DFT (r2SCAN) predicts that the Cs2NiCuAs2(010) surface (Pmc21) (alternate slab termination) has a surface energy σ of 0.23 J m-2. DFT (PBE) gives ThUGaAl3 (R3m) a max. atomic moment of 2.38 μB, a saturation magnetization of 0.00 T, a magnitude of the spin polarisation P at the Fermi energy of 0.0 % and a FM stabilisation energy against the most favourable competing order of -8 meV per magnetic atom. DFT (PBE) gives the (111) surface of Th (Fm-3m) an E_vac − E_F of 3.49 eV. Experimentally, Th (Fm-3m) has a work function of 3.4 eV (value at 0 K). DFT (r2SCAN) gives WIr2 (Cmcm) a ρ_calc of 21.53 g cm⁻³, an energy above the lowest-energy combination of other phases of 23 meV/atom, a cohesive energy (E_coh) of 7.75 eV atom⁻¹ and a density of states at the Fermi energy of 0.59 per eV per atom. r²SCAN+D4 gives ThNI (R-3m) a magnetization M of 0.00 μ_B/atom. r²SCAN+rVV10 gives LiSnBr3 (R3c) a ρ_calc of 4.22 g cm⁻³, an energy above the lowest-energy combination of other phases of 25 meV/atom and a cohesive energy (E_coh) of 3.08 eV atom⁻¹. DFT (r2SCAN) gives GeSi2O6 (C2) a heat of formation of -2.59 eV atom⁻¹. DFT (r2SCAN) gives the CaPtAl4Si2(0001) surface (R-3m) a surface energy σ of 1.11 J m-2.